Simulation summary

DFT-r2SCAN run on Al4GeAs2Se (I-4, #82) finished: shear modulus = 40 GPa, Young's modulus of elasticity = 102 GPa
r²SCAN+rVV10 run on Al3AsS3 (Cm, #8) finished: heat of formation = -1.0 eV atom⁻¹